Computed values

We ran DFT (r2SCAN) on a V_Si(H)_4 complex in the near-interface region of HfO₂ on Si(001) (interface 1 (HfO₂ on the upper Si(001) face), 3.1 Å into the Si) (remark: one site in one model; includes a wider rearrangement of the stack; its rebonding leaves an atom further out short of a bond; not checked against measurements) and found that its binding energy (positive if bound) relative to 4 separate atoms of interstitial H 7.9 Å into the Si (Fermi level at mid-gap of Si) is 8.06 eV.